The reaction O-H* + HfCp2Cl2 → O-Hf(C5H5)2Cl* + HCl (HfCp2Cl2 = dichlorobis(cyclopentadienyl)hafnium) at a full inhibitor layer of butanethiol (bound by BuSH + OH* → C4H9S* + H2O; 3.3 per nm²) on amorphous HfO$_2$ film surface with an areal OH density of 6.7/nm² (10 Pa gas pressure, 1.19 nm² cell) was studied in transition-state theory on HSE06-D3(BJ)//r2SCAN+rVV10 (remark: not checked against measurements; from a constrained structure, not a true saddle; one patch of a glass that a learned potential made; the products lie above the transition state; the top may be a constrained point on the way into the layer; with estimated vibrations), where its log10 of the rate constant of the reaction from the adsorbed state in s⁻¹ (250 °C) equals -3.4.
Within transition-state theory on HSE06-D3(BJ)//r2SCAN+rVV10, the reaction Ru(tmm)(CO)3 → Ru(tmm)(CO)2* + CO (Ru(tmm)(CO)3 = tricarbonyl(trimethylenemethane)ruthenium) at a full inhibitor layer of acetylacetone (enol) (bound by Hacac + NH2* → C5H7O2* + NH3; 3.4 per nm²) on NH$_2$/NH-terminated amorphous Si$_3$N$_4$ (4.3 NH$_2$/nm², 4.3 NH/nm²) (10 Pa gas pressure, 1.16 nm² cell) (remark: not checked against measurements; from a constrained structure, not a true saddle; its edge-sharing tetrahedra may be unusually reactive; one patch of a glass that a learned potential made; the slab has a lower form; with estimated vibrations) is found to have a log10 of the rate constant of the reaction from the adsorbed state in s⁻¹ (250 °C) of -49.3.